DFT results

compound; space group; method; result
ordered SrTe0.25S0.75; No. 166; r²SCAN+rVV10; "hole eff. mass (ab plane) 0.80 m_0; c-axis hole effective mass 43 m_0"
Y8SiTe4S3; No. 166; r²SCAN+rVV10; "modulus of rigidity 48.0 GPa; Young's modulus 119 GPa; transverse contraction ratio 0.24; theoretical density 5.51 g/cc; bulk modulus under hydrostatic loading 77.1 GPa; universal anisotropy 1.0"